First-principles data

cluster of 5 Pt atoms on Rh(111), minimum-energy configuration found, non-reacted with the surface by PBEsol (remark: the same calculation in r2SCAN+rVV10 missed its lab check; a larger cell may hold a lower, longer shape; the program warned about an electronic state) → cluster binding energy per atom with respect to atoms in vacuum (> 0 if bound) 5.84 eV
2-atom tin cluster supported on monolayer PtSe₂ in the 1T phase, minimum-energy configuration found, non-reacted with the surface by PBEsol (remark: the same calculation in r2SCAN+rVV10 missed its lab check; the program warned about an electronic state) → cluster binding energy per atom with respect to atoms in vacuum (> 0 if bound) 2.37 eV